DFT results

CsNO3 (No. 59) | r2SCAN+D3(BJ) | total (electronic + ionic) dielectric constant 5.4; vs measured: CsNO3 (P31): static permittivity = 8.3 (along c, 298 K, at 0.5 MHz)
Sr2TiSnO6 (No. 12) | PBEsol | total (electronic + ionic) dielectric constant 31.9
AgZn2AlS4 (No. 121), constrained to the NaZn2AlS4 lattice | r2SCAN | total (electronic + ionic) dielectric constant 8.8
LaLuO3 (No. 62), +2% isotropic strain within the (001) plane | r2SCAN | total (electronic + ionic) dielectric constant 32.7; vs measured: unstrained LaLuO3 (perovskite, Pnma): static permittivity = 22 (single crystal)
CaSbO2Cl (No. 11) | r2SCAN | total (electronic + ionic) dielectric constant 12.4
Sr3PbTe4 (No. 47) | PBEsol | total (electronic + ionic) dielectric constant 28.1
ordered Mg0.5Cd0.5SiSbP (No. 5) | r2SCAN (remark: doubtful) | total (electronic + ionic) dielectric constant 13.1
Be3Zn3S5Se (No. 156), (0001)-plane biaxial strain: +2%, cell clamped out of plane | PBEsol | total (electronic + ionic) dielectric constant 8.8
Zn3Al2S5Se (No. 146), -0.5% isotropic strain within the (0001) plane | PBEsol | total (electronic + ionic) dielectric constant 8.7
RbCsHgTe (No. 216) | PBEsol | total (electronic + ionic) dielectric constant 14.5
CaCdZn2S4 (No. 38) | r2SCAN+D3(BJ)-ATM | total (electronic + ionic) dielectric constant 8.4
LiTaRuGe (No. 216) | PBEsol | total (electronic + ionic) dielectric constant 36.9
MgCdSnS3 (No. 156) | r2SCAN+D3(BJ) | total (electronic + ionic) dielectric constant 52.4
monoclinic Ba2BiTaO6 | PBEsol | total (electronic + ionic) dielectric constant 79.0
CaO3 (Aea2), +1.5% biaxial strain in the (001) plane | r2SCAN | total (electronic + ionic) dielectric constant 9.2
BaZrO3 (No. 140), +1.5% [110]/[001] shear strain | r2SCAN+D3(BJ)-ATM | total (electronic + ionic) dielectric constant 49.2; vs measured: unstrained BaZrO3 (cubic perovskite, Pm-3m): static permittivity = 43